Calculated properties

* tetragonal PtNi5Al6 in No. 123, neutral aluminum-site vacancy (site 3 of 3), 48-atom supercell: HSE06 electronic density of states near the Fermi level (within about 0.4 eV) 0.310 states/eV per atom
* monoclinic Cs3IrF6 in No. 12, neutral interstitial oxygen atom, 30-atom supercell: PBEsol total spin magnetic moment of the cell 2 Bohr magnetons
* tetragonal Fe6GeSi in No. 123, neutral germanium-site vacancy, 32-atom supercell: r2SCAN electronic density of states near the Fermi level (within about 0.4 eV) 0.499 states/eV per atom, degree of spin polarisation around EF -20.48 %, total spin magnetic moment of the cell 57.91 Bohr magnetons, largest atomic spin magnetic moment 2.568 Bohr magnetons
* trigonal CdZn2Se3(10-10) surface in No. 157, t_film = 12.2 Å: HSE12s+SOC calculated min. direct gap 2.514 eV